compound & space group & case & method & remark & result \\
\hline
hexagonal Ga₃PdRh₂Sc₃(10-10) surface & P-62m & slab thickness = 6.2 Å & r²SCAN & doubtful & average DOS within approximately ±0.2 eV of the Fermi level 0.649 states/eV per atom \\
tetragonal Ba₄S₅Sn & I4/m & - & r²SCAN & - & lowest photon energy hν with α ≥ 10 μm⁻¹ 1.902 eV; real part of the complex refractive index at 193 nm 2.145; optical extinction coefficient at a wavelength of 193 nm 1.212 \\
Rb3RhH6 & Fm-3m & (110) surface, 9.1 Å film & r²SCAN & - & CBM depth below vacuum 1.49 eV \\
rhombohedral ordered K₀.₈Na₀.₂At(11-20) surface & R-3m & slab thickness = 5.0 Å & r2SCAN+rVV10 & - & surface energy σ 0.23 J/m² \\
monoclinic Ge₇Se₃SnTe₅ & Pm & neutral vacancy on the Ge sublattice (site 4 of 7), 32-site supercell & r²SCAN & - & average outward relaxation of the first-neighbor shell around the defect 0.046 Å; largest atomic shift in the host crystal 0.370 Å \\
tetragonal Ag₂Al₉Ti & P4/mmm & Zn-on-Ag substitution, 1-in-8 replacement & HSE06 & - & average DOS within approximately ±0.4 eV of the Fermi level 0.332 states/eV per atom \\
Ni3Sn-type InNi₃ & - & Cr-on-In substitution, 1-in-6 replacement & PBEsol+DMFT & - & long-time d-shell moment in the paramagnet (maximum over sites) 2.993 Bohr magnetons; max. d-shell μ_inst 3.436 Bohr magnetons \\
monoclinic Cu₄FeS₃Se & Cm & - & PBEsol & - & average DOS within approximately ±0.4 eV of the Fermi level 0.410 states/eV per atom; spin polarization around the Fermi energy 37.01 %; maximum spin magnetic moment on a single atom 2.903 Bohr magnetons; formation energy referenced to the I-42m phases of FeCu₄S₄ and FeCu₄Se₄ 0.902 meV per atom \\
cubic Ga₁₂Mg(001) surface & Im-3 & slab thickness = 3.9 Å & PBEsol & - & calculated bandgap energy 0.00 eV \\
hexagonal Ga₃Nb₃Sb₃Ti₇ & P-62m & neutral vacancy on the Sb sublattice, 32-site supercell & HSEsol & doubtful: the average over energy may be far from the value at the Fermi level itself, and can even change the other way & average DOS within approximately ±0.4 eV of the Fermi level 0.589 states/eV per atom \\
hexagonal C₂InNb₄Ni & P-6m2 & neutral O interstitial, 32-atom supercell, referenced to the pure elements & OFR2 & doubtful: it includes the strain energy of another functional's geometry & defect formation energy -1.46 eV \\
tetragonal Ge₂NbSc₂Ti & P-4m2 & Y-on-Sc substitution, 1-in-8 replacement & r²SCAN & - & a 3.926 Å; c-axis length 7.406 Å; average distance from the impurity site to the 5 nearest atoms 2.895 Å; volume change per atom 1.629 % \\